* orthorhombic ruthenium diboride (RuB2) in Pmmn, (100) facet, 10.0 Å thick film: r²SCAN surface energy γ 2.72 J/m²
* cubic palladium diselenide (PdSe2) in Pa-3, (100) facet, 12.6 Å thick film: r²SCAN surface energy γ 0.27 J/m²